Calculated properties

TiSn$_{2}$Se$_{6}$ (C2/m), -1% equibiaxial strain in (001); HSE06 (remark: doubtful); computed lowest direct bandgap: 0.899 eV
InHgBi2P2 (Pm); HSE06; bulk elastic modulus: 38 GPa